Formula & System & Method & Remark & Cu 2p3/2 core-level binding energy relative to E$_F$ (calibrated against one experimental peak) [eV] & Cu 2p3/2 binding energy shift relative to the substrate peak [eV] \\
\hline
bare Cu(111) & surface Cu atom (bonded to 9 Cu, and to N of the adsorbate; 0.2 Å above the adsorbate-free surface's top heavy atom) beside intact adsorbed pyridine, coverage 1.14 per nm² & PBEsol ΔSCF on r²SCAN+rVV10 geometries & its lab check passed, but had no case like this & 932.55 & -0.26 \\